Calculated properties

Within DFT-r2SCAN, an O atom (bonded to 1 In and 2 Ga; 3.05 Å from the defect) at interstitial H (charge -1; as H on metal; nearest metals Ga at 1.6 Å, In at 2.3 Å, Zn at 2.7 Å, Ga at 3.0 Å and Ga at 3.0 Å) in InGaZnO4 (amorphous, low density, 4.75 g/cm³) (remark: such values missed their lab check; a learned potential made the glass; usually not the lowest form at this charge; includes a lasting rearrangement of the glass) is found to have a C_Q(¹⁷O) of 5.24 MHz and a quadrupole asymmetry parameter η of 0.65. Within DFT-r2SCAN, an O atom (bonded to 3 In and 1 Zn; 3.32 Å from the defect) at interstitial H (charge +1; as a hydroxyl; nearest metals Zn at 2.2 Å, Ga at 2.5 Å, In at 2.7 Å, In at 2.7 Å and In at 2.7 Å) in amorphous mixed oxide of indium, gallium and zinc in the atomic proportions 5:1:3 (remark: such values missed their lab check; a learned potential made the glass; the structure isn't a minimum in HSE06) is found to have a C_Q(¹⁷O) of 1.99 MHz and a quadrupole asymmetry parameter η of 0.71. Within LAK on r2SCAN geometries, an O atom (bonded to 2 In and 2 Ga; 3.91 Å from the defect) at interstitial H (charge -1; as H on metal; nearest metals Ga at 1.6 Å, Ga at 2.0 Å, Ga at 2.4 Å, In at 3.1 Å and Ga at 3.2 Å) in amorphous In-Ga oxide (In:Ga = 1:5) (remark: such values missed their lab check; a learned potential made the glass; usually not the lowest form at this charge; the sign means little, as η is near 1) is found to have a C_Q(¹⁷O) of 2.78 MHz. An O atom (bonded to 4 In; 3.72 Å from the defect) at interstitial H (charge -1; as a hydroxyl; nearest metals Ga at 2.4 Å, Zn at 2.5 Å, Ga at 2.8 Å, Ga at 2.9 Å and In at 3.0 Å) in amorphous mixed oxide of indium, gallium and zinc in the atomic proportions 4:2:3 was studied in DFT-r2SCAN (remark: such values missed their lab check; a learned potential made the glass; it may ionize in a larger cell; metals trap two of the electrons, and in HSE06 such forms are almost never as stable as charge +1; includes a lasting rearrangement of the glass; the sign means little, as η is near 1), where its C_Q(¹⁷O) equals 1.78 MHz and its quadrupole asymmetry parameter η equals 0.94. An O atom (bonded to 2 In and 1 Ga; 2.81 Å from the defect) at an O vacancy holding two H (charge +2; as one H on metal and a hydroxyl; the missing O was bonded to 2 In, 1 Ga and 1 Zn; nearest metals In at 2.1 Å, Zn at 2.2 Å, In at 2.2 Å, Ga at 2.4 Å and Ga at 3.7 Å) in amorphous mixed oxide of indium, gallium and zinc in the atomic proportions 10:1:1 was studied in DFT-r2SCAN (remark: such values missed their lab check; a learned potential made the glass), where its C_Q(¹⁷O) equals 5.84 MHz and its quadrupole asymmetry parameter η equals 0.09. Within DFT-r2SCAN, an O atom (bonded to 1 In and 3 Zn at 1.95 to 2.27 Å) (the lower in coupling of 2 such) in In-Zn-O in the amorphous phase (In:Zn at. ratio 1:2) (undefected host, quenched structure no. 2) (remark: such values missed their lab check; a learned potential made the glass) is found to have a C_Q(¹⁷O) of -2.37 MHz and a quadrupole asymmetry parameter η of 0.78. Within HSE06 on r2SCAN geometries, an O atom (bonded to 1 In, 1 Ga and 1 Zn at 1.84 to 2.13 Å) in amorphous mixed oxide of indium, gallium and zinc in the atomic proportions 3:1:2 (undefected host, quenched structure no. 2) (remark: such values missed their lab check; a learned potential made the glass; the sign means little, as η is near 1) is found to have a C_Q(¹⁷O) of 5.32 MHz. Within LAK on r2SCAN geometries, an O atom (bonded to 3 In and 1 Zn; 3.61 Å from the defect) at an O vacancy holding two H (charge 0; as two H on metals; the missing O was bonded to 3 In; nearest metals In at 2.0 Å, In at 2.1 Å, In at 2.3 Å, In at 2.8 Å and In at 3.3 Å) in In-Zn-O in the amorphous phase (In:Zn at. ratio 5:1) (remark: such values missed their lab check; a learned potential made the glass) is found to have a C_Q(¹⁷O) of -0.86 MHz.